First-principles data

Q: What does r2SCAN with half a core hole give for an O atom (neighbours Zn at 2.00 Å (which has 4 O), In at 2.10 Å (6 O), In at 2.22 Å (6 O), In at 2.22 Å (6 O)) in amorphous InGaZnO4 (cooled at 270 K/ps) (defect-free, quenched sample 6, 1 eV broadening, energy scale calibrated to ZnO's measured peak) (remark: such values missed their lab check; a learned potential made the glass)?
A: The oxygen K-edge photoabsorption onset (defined by σ reaching 0.25 Mb) is 531.94 eV, the spectral centroid Ec of the oxygen K-edge absorption in the range 528 to 548 eV is 538.51 eV, the E_peak (O K-edge XAS, peak 1 of 2) is 534.0 eV and the E_peak (O K-edge XAS, 2nd of 2 peaks) is 538.2 eV.